Formula & Space group & Functional & Remark & Formation energy from the elements [eV/atom] \\
\hline
TiSi₂O₆ & C222, orthorhombic & r²SCAN & - & -3.10 \\
HfTiNb₂Se₂Te₆ & P1, triclinic & PET-OMat-S (machine-learned potential) & doubtful: it includes the strain energy of another functional's geometry & -0.68 \\
InAl₃BP₅ & Cm, monoclinic & PBEsol & - & -0.34 \\
PuAl & P4/mmm, tetragonal & r²SCAN & - & -0.36 \\
Ba2TlNbO6 & R-3 & r²SCAN & - & -2.65 \\
RhCo3Ni2Ga6 & I4/mmm & MACE-MPA-0 (machine-learned potential) & - & -0.36 \\
CrRh2 & Cm & MACE-MPA-0 (machine-learned potential) & - & -0.05 \\
UIrSn₂ & Immm, orthorhombic & PET-OMat-S (machine-learned potential) & - & -0.18 \\
LaYTa₂O₈ & I4̄, tetragonal & MACE-MPA-0 (machine-learned potential) & - & -3.41 \\
Ti2WSi3C6 & P3m1 & r²SCAN & - & -0.12 \\
Hf₂BiAs & R3̄m, rhombohedral & AM05 & - & -0.54 \\
UOsB₄ & Cmmm, orthorhombic & SevenNet-l3i5 (machine-learned potential) & - & -0.50 \\